Calculated properties

crystal & space group & system & theory & remark & result \\
\hline
palladium (Pd) & - & (111) in-plane biaxial strain of +1.5% & vdW-DF3-opt1 & - & density of electronic states g(E) within roughly 0.2 eV on either side of the Fermi level 2.278 states/eV per atom; mean Fermi velocity ⟨v$_F$⟩ 2.849 10⁵ m/s \\
V4C2SnGe & P-6m2 & - & HSE06 hybrid DFT & doubtful: the average over energy may be far from the value at the Fermi level itself, and can even change the other way & density of electronic states g(E) within roughly 0.2 eV on either side of the Fermi level 0.479 states/eV per atom \\
Ti$_2$Ni$_3$ & Cmcm & +3% strain along the [100] axis, no transverse cell relaxation & r2SCAN meta-GGA & - & density of electronic states g(E) within roughly 0.2 eV on either side of the Fermi level 0.706 states/eV per atom; strain energy per atom 8.884 meV atom⁻¹; uniaxial stress (+ tensile, − compressive) 7.856 GPa \\
LaAuZn2Si & Imm2 & +1.2% uniaxial strain along [100] & DFT (PBEsol) & - & density of electronic states g(E) within roughly 0.2 eV on either side of the Fermi level 0.357 states/eV per atom; strain energy per atom 0.811 meV atom⁻¹; uniaxial stress (+ tensile, − compressive) 1.256 GPa \\